DFT results

## rutile VO2 in P42/mnm, (001) surface, 5.7 Å film
vdW-DF2 results
electronic density of states near the Fermi level (within about 0.2 eV): 0.471 states/eV per atom
spin polarization around the Fermi energy: 99.86 %
largest atomic spin magnetic moment: 1.113 Bohr magnetons

## ordered Sc0.5Al0.5N in P4/mmm, #123, neutral vacant Sc site, periodic cell with 32 atoms
LDA results
remark: doubtful
total magnetic moment per cell: 0.490 Bohr magnetons
largest atomic spin magnetic moment: 0.119 Bohr magnetons

## Ga4Te3Se in P3m1
optB88-vdW results
computed largest spacing between adjacent energy levels near the Fermi level: 0.275 eV
computed gap between the highest occupied and lowest unoccupied levels: 0.275 eV

## WPI in P63mc
PBE+D3(BJ) results
electronic density of states near the Fermi level (within about 0.2 eV): 0.223 states/eV per atom
G_VRH: 64.05 GPa
Hill Young's modulus E_H: 150.2 GPa
elastic tensor component C11: 186.3 GPa
elastic tensor component C12: 36.50 GPa
elastic tensor component C13: 23.01 GPa

## MgAuGa in P31m, #157, Ag-for-Au substitution (next to 6 Ga and 3 Mg), substitution level 1/9
RPBE results
electronic density of states near the Fermi level (within about 0.4 eV): 0.286 states/eV per atom

## NiAs-type CrSb(11-20), film 4.0 angstroms in thickness
LDA results
net magnetic moment μ: 1.50 μB/atom

## WMo2S6 in Cm, sheet, 1 layer
LDA results
orientationally averaged effective hole mass (harmonic average): 0.538 m_e

## Cu2Bi2Al2S3Cl8 in P63/m, #176, Sn-for-Bi substitution, substitution level 1/4
LDA results
remark: doubtful
total magnetic moment per cell: 0.186 Bohr magnetons
largest atomic spin magnetic moment: 0.045 Bohr magnetons